DFT results

## a free-standing (011) film of 8 cation layers cut from polar orthorhombic (Pca21) ZrO2, polar axis c, with 3 H2O taken up on each face and 1 × (H⁺ taken off on the positive face and H⁺ added on the negative face) per 38 Å² cell
r2SCAN+rVV10 results
remark: not checked against measurements
average bond length of 3-fold coordinated O at the positive polar surface: 2.12 angstrom
mean Bader charge of 3-coordinate oxygen at the positively polarised face: -1.31 e
average cation–OH bond length for 1-fold coordinated OH on the positive polar surface: 2.08 angstrom
mean q_Bader of OH bound to 1 cation (P+ surface): -0.69 e
⟨d(M–OH)⟩ for μ_2-OH on the P+ face: 2.18 angstrom
mean Bader charge of μ_2-OH on the face at the positive end of the polarization: -0.71 e

## slab model of the orthorhombic Pca21 HfO2 (001) surface (free-standing, 2 cation layers), polar axis [001], 2 H2O added to each side of the 26 Å² surface cell, positive and negative refer to the as-cut polarization
r2SCAN+rVV10 results
remark: not checked against measurements; the film left that phase as it relaxed, and what it became depends on the search
average bond length of 3-fold coordinated O at the positive polar surface: 2.07 angstrom
mean Bader charge of 3-coordinate oxygen at the positively polarised face: -1.30 e
⟨d(M–OH)⟩ for μ_2-OH on the P+ face: 2.19 angstrom
mean Bader charge of μ_2-OH on the face at the positive end of the polarization: -0.69 e

## slab model of the orthorhombic Pca21 Hf0.5Zr0.5O2 (111) surface (free-standing, 8 cation layers), polar along c, Hf and Zr ordered in alternate layers, after adsorption of 4 H2O on each face of the 45 Å² cell
r2SCAN+rVV10 results
remark: not checked against measurements
mean M–(μ_3-O) bond distance on the face with negative bound charge: 2.11 angstrom
average Bader charge of O bonded to 3 cations at the negative polar face: -1.32 e
mean M–(μ_4-O) bond distance on the face with negative bound charge: 2.18 angstrom
average Bader charge of O bonded to 4 cations at the negative polar face: -1.34 e
mean bond length ⟨d⟩ between OH and its 1 cation neighbour on the face with negative bound charge: 2.09 angstrom
mean atoms-in-molecules (AIM) charge of OH linked to 1 cation on the negatively poled face: -0.67 e

## 6-cation-layer free-standing (100) slab of C2/m θ-Al2O3, indexing cell 11.8 × 2.9 × 5.6 Å, biaxial strain: +2%, adsorbates: none
r2SCAN+rVV10 results
remark: not checked against measurements
average metal–oxygen bond distance for surface O bonded to 3 cations: 1.90 angstrom
⟨q_Bader⟩ of surface O_3c: -1.66 e